clean Ru(0001) surface, inhibitor layer of (dimethylamino)dimethyl(3,3,3-trifluoropropyl)silane (bound by SiMe2(C2H4CF3)(NMe2) → SiC7H15NF3* + ½ H2), cell footprint 1.57 nm² by RPBE//r2SCAN+rVV10 (remark: r2SCAN+rVV10 missed its lab check on layers' densities and losses) → reaction energy per added molecule from 0 to 0.6 per nm² 0.81 eV, reaction energy per added molecule from 0.6 to 1.3 per nm² 1.36 eV, reaction energy per added molecule from 1.3 to 1.9 per nm² 1.77 eV, reaction energy per added molecule from 1.9 to 2.5 per nm² 2.86 eV